r2SCAN+rVV10 shifted to the HSE06 gap predicts that C2H6O in Pc has a n_∞ of 1.51, a high-frequency dielectric constant of 2.27, a refractive index at 589 nm of 1.52, a long-wavelength refractive-index anisotropy of 0.016, a birefringence at 589 nm of 0.016 and an Abbe no. of 78.

r2SCAN gives LaNiRh2B in P4/mmm a bulk elastic modulus of 167 GPa.

r2SCAN predicts that hexagonal Al3IrNb2 in P63/mmc has an enthalpy of formation of -0.70 eV/atom.

r2SCAN predicts that tetragonal Hf2MoZr in P4/mmm has a 11 component of the elastic stiffness tensor in Voigt notation of 195 GPa, a 12 component of the elastic stiffness tensor in Voigt notation of 83.6 GPa, a 13 component of the elastic stiffness tensor in Voigt notation of 90.0 GPa, a 33 component of the elastic stiffness tensor in Voigt notation of 141 GPa, a 44 component of the elastic stiffness tensor in Voigt notation of 24.4 GPa and a 66 component of the elastic stiffness tensor in Voigt notation of 42.4 GPa.